Calculated properties

formula, space group, functional, remark, theoretical E_gap [eV]
Cu2YbNaF8, "I422, tetragonal", HSE06, -, 5.23
AgPdLa3, "C2/m, monoclinic", r2SCAN, -, 0.00
AcSi3N5, "P2_12_12_1, orthorhombic", r2SCAN, -, 4.04
RuFeSr4O8, "Cmmm, orthorhombic", HSE06, -, 2.05
Cd3MgS4, "P-43m, cubic", HSE06, -, 2.70
K2TlCu2Cl7, I4/mmm, r2SCAN+rVV10, -, 0.00
Hg3MnTe4, P-43m, HSE06, -, 0.80
In2DyTlCl6, "R3, rhombohedral", HSE06, 4f levels left out, 3.77